[HSE06] (100) Sc6GeTe5 surface (C2/m, #12), 10.0 Å film (remark: doubtful: it includes the strain energy of another functional's geometry): surface energy per unit area = 0.84 J/m²
[PBEsol] (100) MgSc2Ge2 surface (P4/mbm, #127), 13.9 Å film: surface energy per unit area = 1.53 J/m²
[vdW-DF2] (110) Pt3Cu surface (P4/mmm, #123), 7.7 Å film (remark: doubtful: it includes the strain energy of another functional's geometry): surface energy per unit area = 1.18 J/m²
[r2SCAN+rVV10] CrPd4 (I4/m), (001) surface, 5.8 Å film (remark: not the ground state; doubtful: it includes the strain energy of another functional's geometry): surface energy per unit area = 2.03 J/m²
[HSE06] (10-10) YRuCo2Ga4 surface (R-3m, #166), 3.5 Å film (remark: doubtful: it includes the strain energy of another functional's geometry): surface energy per unit area = 1.29 J/m²
[r²SCAN] MgPbF6 (R-3), (11-20) surface, 13.3 Å film: surface energy per unit area = 0.73 J/m²
[SevenNet-0 (machine-learned potential)] (100) ScAgGa surface (Immm, #71), 6.7 Å film: surface energy per unit area = 1.08 J/m²
[BEEF-vdW] (100) BaNiSnGe2 surface (I4mm, #107), 6.9 Å film (remark: doubtful: it includes the strain energy of another functional's geometry): surface energy per unit area = 0.62 J/m²
[SevenNet-0 (machine-learned potential)] (110) Y2IrIn surface (P4/mmm, #123), 12.1 Å film: surface energy per unit area = 0.89 J/m²
[HSE06] Ti2GaN (R3m), (11-20) surface, 7.4 Å film (remark: doubtful: it includes the strain energy of another functional's geometry): surface energy per unit area = 2.28 J/m²
[r²SCAN] (10-11) hexagonal ZrO surface (P-62m, #189), 7.8 Å film: surface energy per unit area = 1.69 J/m²
[HSEsol] (101) ordered W1.5Mo0.5Cr surface (P4/mmm, #123), 11.6 Å film (remark: doubtful: it includes the strain energy of another functional's geometry): surface energy per unit area = 4.21 J/m²